Calculated properties

Calculations on a Cl atom occupying an O lattice site in Hf3N2O3 (Cmcm, orthorhombic) (Wyckoff site 8f, x = 0, y = 0.04, z = 0.12, optimal growth conditions for forming this defect) with r²SCAN with HSE06 band edges yield a formation energy with Fermi level in mid gap of 1.31 eV.
With r²SCAN with HSE06 band edges, we obtain for a K atom occupying a Ba lattice site in Ba4Hf3O10 (I4/mmm, tetragonal) (4e position (0, 0, 0.3), grown under conditions most conducive to this defect) a formation energy with Fermi level in mid gap of -0.66 eV.
With r²SCAN with HSE06 band edges, we obtain for a Cl atom occupying an O lattice site in ordered In1.5Al0.5O3 (R-3, rhombohedral) (Wyckoff site 18f, x = 0.02, y = 0.2, z = 0.4, optimal growth conditions for forming this defect) (remark: further charges may be stable) a formation energy with Fermi level in mid gap of 0.61 eV.
Calculations on a Zn antisite on the Be site in BeO4Zn3 (Pmn21, orthorhombic) (under the most favorable growth conditions for the defect) with r²SCAN with HSE06 band edges yield a formation energy with Fermi level in mid gap of 0.27 eV.
With r²SCAN with HSE06 band edges, we obtain for a Zn atom occupying a Mg lattice site in alpha-PbO2-type F2Mg (under the most favorable growth conditions for the defect) (remark: further charges may be stable) a formation energy with Fermi level in mid gap of 0.03 eV.
With r²SCAN with HSE06 band edges, we obtain for a Eu atom occupying an In lattice site in AlIn2N3 (Cmc21, orthorhombic) (atomic chemical potentials pinned by the products of host decomposition) (remark: further charges may be stable) a formation energy with Fermi level in mid gap of 1.01 eV.
With r²SCAN with HSE06 band edges, we obtain for an O atom occupying a F lattice site in F4InSc (C2/c, monoclinic) (Wyckoff site 8f, x = 0.21, y = 0.46, z = 0.69, optimal growth conditions for forming this defect) a formation energy with Fermi level in mid gap of 0.25 eV.
Calculations on an Al antisite on the Si site in Al2Ca3O12Si3 (Ia-3d, cubic) (under the most favorable growth conditions for the defect) with r²SCAN with HSE06 band edges (remark: further charges may be stable) yield a formation energy with Fermi level in mid gap of -0.55 eV.
Calculations on an O vacancy in foordite Nb2O6Sn (Wyckoff site 8f, x = 0.07, y = 0.08, z = 0.59, optimal growth conditions for forming this defect) with r²SCAN with HSE06 band edges (remark: further charges may be stable) yield a formation energy with Fermi level in mid gap of 1.02 eV.
With r²SCAN with HSE06 band edges, we obtain for a Ni atom occupying a Ge lattice site in GeNa4O4 (P-1, triclinic) (under the most favorable growth conditions for the defect) a formation energy with Fermi level in mid gap of 0.35 eV.
With r²SCAN with HSE06 band edges, we obtain for an Y atom occupying a Ba lattice site in rock-salt BaO (under the most favorable growth conditions for the defect) (remark: further charges may be stable) a formation energy with Fermi level in mid gap of -1.08 eV.
With r²SCAN with HSE06 band edges, we obtain for a La atom occupying an Y lattice site in Gd2S3-type O3Y2 (growth environment most conducive to this defect, lattice site 4c (0.18, 0.25, 0.2)) (remark: further charges may be stable) a formation energy with Fermi level in mid gap of 0.55 eV.